According to optB88-vdW//rev-vdW-DF2, NHN adsorbed on the Ir(100) surface (remark: the same calculation in rev-vdW-DF2 missed its lab check) has a formation energy (against NH3(g) and H2(g)) of 0.75 eV.

At the r2SCAN+rVV10//rev-vdW-DF2 level, SiH3 adsorbed on Si-terminated MnP-type RhSi(011) (axes b < a < c) precovered with 12.6 Si per nm² (1.58 nm² cell) (remark: the same calculation in rev-vdW-DF2 missed its lab check on clean surfaces; the search may have missed a lower arrangement of the layer) shows a formation energy (against SiH4(g) and H2(g)) of -0.74 eV.

According to rev-vdW-DF2, SiIN(CH3)2* on Si-terminated Mo5Si3(110) (remark: this method missed its lab check) has a formation energy (against CH4(g), NH3(g), SiH4(g), HI(g) and H2(g)) of -0.65 eV.

At the HSE06 level, V_Si close to the interface between nitrided SiO2 and the polar faces of 4H-SiC (3.2 Å into the 4H-SiC from interface 1, the Si face, (0001), of 4H-SiC against nitrided SiO2, at a site bonded to 4 C, Fermi level at the VBM of 4H-SiC, against Si) (remark: one site in one model; the defect moves or rebonds away from this site; its rebonding leaves an atom further out short of a bond; not checked against measurements) shows a formation energy (charge +2) of 4.00 eV and a formation energy (charge +1) of 5.01 eV.

According to HSE06, H_i in a-In-Hf-Zn-O (In:Hf:Zn = 3:1:2) (mean of 5 sites each with 2 In neighbours, E_F = E_CBM, ½H2 reference) (remark: a learned potential made the glass; not checked against measurements) has a formation energy (charge -1, counting only the hydride at -1) of 0.56 eV.

At the r²SCAN level, interstitial H near the interface of Hf0.5Zr0.5O2/SiO2 on Si(001) (6.5 Å into the Si from interface 1, the upper (001) face of Si against SiO2, bonded to 2 Si at charge +1, bonded to 1 Si at charge -1, Fermi level at the VBM of Si, against H2 molecules) (remark: one site in one model; its depth differs with its charge; not checked against measurements) shows a formation energy (charge -1) of 2.15 eV.

According to optB88-vdW//rev-vdW-DF2, SiH3SiH2 adsorbed on Si-terminated C54-TiSi2(111) precovered with 1.7 C6H6 per nm² (1.82 nm² cell) (remark: the same calculation in rev-vdW-DF2 missed its lab check on clean surfaces) has a formation energy (against SiH4(g) and H2(g)) of -0.60 eV.

At the optB88-vdW//rev-vdW-DF2 level, SiHI2 on TaSi2(10-12) with Si termination and an Cl precoverage of 9.2 per nm² (1.53 nm² surface supercell) (remark: the same calculation in rev-vdW-DF2 missed its lab check on clean surfaces; the surface itself rearranges; the layer rearranges into a higher form than its reference, and a lower one may exist; the layer has a lower arrangement that the search missed; may include a further rebuilding of the surface; the layer is metastable) shows a formation energy (against HI(g), SiH4(g) and H2(g)) of -0.93 eV.

At the rev-vdW-DF2 level, cyclo[C(CHCH)CH(O)CHCHCH](ads) on Rh(100) (remark: this method missed its lab check) shows a formation energy (against CH4(g), H2O(g) and H2(g)) of 6.27 eV.

At the r²SCAN level, interstitial H near the interface of monoclinic ZrO2(001) on amorphous SiO2 (1.5 Å into the amorphous SiO2 from interface 1, bonded to 1 O at charge +1, bonded to 1 Si at charge -1, Fermi level at the VBM of monoclinic ZrO2, against H2 molecules) (remark: one site in one model; the H stays a proton, with its electrons on the stack's own atoms; not checked against measurements) shows a formation energy (charge 0) of 1.28 eV.

According to HISS, interstitial O near the interface of Al2O3 on cation-terminated In0.5Ga0.5As(001) (0.7 Å into the In0.5Ga0.5As from interface 2, the lower cation-terminated (001) face of In0.5Ga0.5As against Al2O3, bonded to 1 Al + 1 Ga + 1 In at charge 0, bonded to 1 Al + 1 Ga at charge -2, Fermi level at the VBM of In0.5Ga0.5As, against O2 molecules) (remark: one site in one model; the defect moves or rebonds away from this site; not converged with the cell's size; not checked against measurements) has a formation energy (charge -2) of 0.28 eV.

According to optB88-vdW//rev-vdW-DF2, CH3CH2O* on C2H5-precovered Ru(0001), 4.9 C2H5 nm⁻² (1.02 nm² surface supercell) (remark: the same calculation in rev-vdW-DF2 missed its lab check on clean surfaces; the layer has a lower arrangement that the search missed; the search may have missed a lower arrangement of the layer) has a formation energy (against CH4(g), H2O(g) and H2(g)) of 0.87 eV and a change in adsorption energy from the clean surface (positive if weaker) of 0.25 eV.

According to optB88-vdW//rev-vdW-DF2, Al(CH3)2 adsorbed on Al-terminated RuAl(100) carrying 3.1 preadsorbed C5H5 per nm² (1.61 nm² surface supercell) (remark: the same calculation in rev-vdW-DF2 missed its lab check on clean surfaces; an adsorbed state may be short-lived) has a formation energy (against Al(s), CH4(g) and H2(g)) of 0.79 eV.

According to optB88-vdW//rev-vdW-DF2, Al(CH3CH(CH2)CH3)3I adsorbed on Al/Cu-terminated θ-CuAl2(101) (remark: the same calculation in rev-vdW-DF2 missed its lab check) has a formation energy (against Al(s), CH4(g), HI(g) and H2(g)) of 4.72 eV.

According to optB88-vdW//rev-vdW-DF2, atomic Al adsorbed on Al/Rh-terminated RhAl(110) precovered with 15.8 Al per nm² (1.01 nm² surface supercell) (remark: the same calculation in rev-vdW-DF2 missed its lab check on clean surfaces; the surface itself rearranges) has a formation energy (against Al(s)) of 0.44 eV and a change in adsorption energy from the clean surface (positive if weaker) of 1.08 eV.

According to HSE06, Zn on Si's site near the interface of amorphous SiO2 on amorphous InGaZnO4 (5.7 Å into the amorphous SiO2 from interface 2, at a site bonded to 4 O, Fermi level at the VBM of amorphous InGaZnO4, against hcp Zn and Si) (remark: one site in one model; a hybrid's energy for a metal is a doubtful reference; not checked against measurements) has a formation energy (charge 0) of 8.86 eV and a formation energy (charge -1) of 10.91 eV.

At the rev-vdW-DF2 level, Al(CH3CH(CH2)CH3)(hfac) adsorbed on Al/Cu-terminated η2-CuAl(001) (axes b < c < a) (hfac: hexafluoroacetylacetonate) (remark: this method missed its lab check) shows a formation energy (against Al(s), CH4(g), H2O(g), HF(g) and H2(g)) of 7.53 eV.

At the RPBE//rev-vdW-DF2 level, CHCHN adsorbed on Ni/Si-terminated NiSi(010) (axes b < a < c) (remark: the same calculation in rev-vdW-DF2 missed its lab check) shows a formation energy (against CH4(g), NH3(g) and H2(g)) of 3.09 eV.

According to HISS, gallium vacancy near the heterointerface of pseudomorphic In0.5Ga0.5As grown on InP(001) (8.1 Å into the In0.5Ga0.5As from interface 1, at a site bonded to 4 As, Fermi level at the VBM of In0.5Ga0.5As, against α-Ga) (remark: one site in one model; a broken-symmetry spin state; a hybrid's energy for a metal is a doubtful reference; not checked against measurements) has a formation energy (charge -1) of 4.73 eV.

At the optB88-vdW//rev-vdW-DF2 level, ZrHCl3 adsorbed on Al-terminated D023-ZrAl3(110) (remark: the same calculation in rev-vdW-DF2 missed its lab check) shows a formation energy (against Zr(s), HCl(g) and H2(g)) of -6.67 eV.

According to HSE06, O_i in a-In-Ga-Zn-O (In:Ga:Zn = 5:1:6) (at a site where it rests at charge 0 as a peroxide ion, with O bonded to Ga at 1.88 Å, In at 2.37 Å, and O bonded to Zn at 2.01 Å, Zn at 2.12 Å, In at 2.36 Å, Fermi level at the conduction band minimum, against ½O2) (remark: a learned potential made the glass; not checked against measurements, and a related check on crystals missed; a single hole may be bound too weakly; one site in one model; includes a lasting rearrangement of the glass) has a formation energy (charge -1) of 0.40 eV.

According to DD-PBE0, amorphous gallium zinc oxide (2:1 Ga:Zn) with one O replaced by N (O site, d(O–Ga) = 1.82, 1.95 Å and d(O–Zn) = 1.98 Å in the pristine structure, E_F = E_CBM, chemical potentials from ½N2 and ½O2) (remark: a learned potential made the glass; not checked against measurements, and a related check on crystals missed; a single hole may be bound too weakly; one site in one model) has a formation energy (charge 0) of 4.33 eV.

According to RPBE//rev-vdW-DF2, Al(CH3)2 adsorbed on the F-precovered (9.8 nm⁻²), Al/Ir-terminated IrAl(110) surface (1.02 nm² surface supercell) (remark: the same calculation in rev-vdW-DF2 missed its lab check on clean surfaces; the surface itself rearranges; an adsorbed state may be short-lived; the layer has a lower arrangement that the search missed; the search may have missed a lower arrangement of the layer; may include a further rebuilding of the surface) has a formation energy (against Al(s), CH4(g) and H2(g)) of -0.96 eV.

At the optB88-vdW//rev-vdW-DF2 level, CH2CCH* on Al-terminated NiAl(100) (remark: the same calculation in rev-vdW-DF2 missed its lab check) shows a formation energy (against CH4(g) and H2(g)) of 2.12 eV.